We ran r2SCAN on the (01-1) surface of ZnP4O11 [P-1] (ending in O (out of 3 O) over 2 O (out of 3 O) and O) and found that its out-of-plane displacement of outer oxygen atoms (positive away from the slab centre) is -0.09 Å.

When a Sc4PdAgZn2(10-11) slab [R-3m, rhombohedral] (top layer a half-occupied layer of Ag, then Sc) is calculated with r2SCAN, the out-of-plane displacement of outer silver atoms (positive away from the slab centre) is -0.22 Å.

When a CaMg2Ni9(01-12) slab [R-3m, rhombohedral] (top layer 3 Ni, then Mg) is calculated with r2SCAN, the out-of-plane displacement of outer nickel atoms (positive away from the slab centre) is -0.09 Å.

We ran r2SCAN on a V4W4Mo3(311) slab [C2/m, monoclinic] (top layer V4W4Mo3, then V4W4Mo3) and found that its out-of-plane displacement of outer vanadium atoms (positive away from the slab centre) is -0.10 Å, its out-of-plane displacement of outer molybdenum atoms (positive away from the slab centre) is -0.05 Å and its out-of-plane displacement of outer tungsten atoms (positive away from the slab centre) is -0.05 Å.

We ran r2SCAN on a (110)-oriented surface of tolovkite (IrSbS) [P213, cubic] (top layer S, then Ir) and found that its out-of-plane displacement of outer sulfur atoms (positive away from the slab centre) is -0.05 Å.

When a LaPdGa(100) slab [Pnma, orthorhombic] (top layer La, then Ga) is calculated with r2SCAN, the out-of-plane displacement of outer lanthanum atoms (positive away from the slab centre) is -0.17 Å.

When a La2Y2Sn2O(101) slab [I4/mmm, tetragonal] (top layer a half-occupied layer of YO, then La) is calculated with r2SCAN, the out-of-plane displacement of outer yttrium atoms (positive away from the slab centre) is -0.03 Å and the out-of-plane displacement of outer oxygen atoms (positive away from the slab centre) is -0.24 Å.

We ran r2SCAN on a TaNb4Mo5(110) slab [P4/mmm, tetragonal] (top layer TaNb4Mo5, then TaNb4Mo5) and found that its out-of-plane displacement of outer molybdenum atoms (positive away from the slab centre) is -0.05 Å, its out-of-plane displacement of outer tantalum atoms (positive away from the slab centre) is -0.09 Å and its out-of-plane displacement of outer niobium atoms (positive away from the slab centre) is -0.04 Å.